Simulation summary

Calculations on an F atom (bonded to Hf of the surface; F-surface Hf 1.99 Å) of reacted NF3 (split into NO (with O from the slab, on O) and 3 × F (on Hf)) on (001)-oriented monoclinic HfO2 after surface hydroxylation (7.6 × 10¹⁴ OH/cm² in bridging sites) (adsorption density 0.95 nm⁻²) with HSE06 ΔSCF on r2SCAN+rVV10 geometries (remark: not checked against measurements; other products may be lower) yield a F 1s binding energy shift relative to F bonded to N in gas-phase NF3 of -5.81 eV.